Simulation summary

Calculations on RuPt$_2$ (space group I4/mmm) with MS0 yield a density of states within about 0.2 eV of the Fermi level of 1.166 states/eV per atom and a mean Fermi velocity of 4.530 10⁵ m/s.